Calculated properties

gamma-AlTi (space group P4/mmm) by r2SCAN → unit-cell parameter a 2.816 angstrom, c lattice constant 4.049 angstrom; vs experimental value: AlTi (tetragonal P4/mmm): a = 2.826, c = 4.074 Å (phase in multiphase Dy-doped Ti-Al alloy, XRD Rietveld refinement)
stannite-type SnCdCu2Te4, As(Cd), site fraction 1/4 by r2SCAN → unit-cell parameter a 6.278 angstrom, c lattice constant 12.35 angstrom, mean dopant-site bond length (CN = 4) 2.832 angstrom, change in average atomic volume 0.542 %
Ga2Ru2LaB (space group P4/mmm), Cd(Ga), site fraction 1/8 by r2SCAN → unit-cell parameter a 4.209 angstrom, c lattice constant 5.674 angstrom, mean dopant-site bond length (CN = 5) 2.719 angstrom, change in average atomic volume 1.390 %
ZnCdMgSe3 (space group Cm) by r2SCAN → unit-cell parameter a 13.87 angstrom, cell parameter along the b axis 4.168 angstrom, c lattice constant 5.930 angstrom
Y3SeS2 (space group P-3m1), La(Y) (next to 6 S), site fraction 1/12 by r2SCAN → unit-cell parameter a 3.985 angstrom, c lattice constant 9.774 angstrom, mean dopant-site bond length (CN = 6) 2.885 angstrom, change in average atomic volume 1.754 %
YLa5Sb6 (space group C2/m) by r2SCAN → unit-cell parameter a 7.968 angstrom, cell parameter along the b axis 13.80 angstrom, c lattice constant 7.969 angstrom, ρ 6.086 g/cm³, mean distance to the closest neighbouring atom 3.215 angstrom, cell angle beta (conventional cell) 109.5 degrees
Mo3Co (space group Pm-3n), Ru substituting for Co, 1 in 8 by PBEsol → unit-cell parameter a 4.844 angstrom, mean dopant-site bond length (CN = 12) 2.741 angstrom, change in average atomic volume 0.837 %
Pt3CaP (space group C2/m) by r2SCAN → unit-cell parameter a 8.037 angstrom, cell parameter along the b axis 8.037 angstrom, c lattice constant 5.446 angstrom